Cs2TeCl2Br4 [No. 139] was studied in PET-OMat-S+D3(BJ) (machine-learned potential), where its wavenumber of the lowest-lying optical phonon at the Brillouin zone centre (negative if imaginary) equals 23.08 cm-1.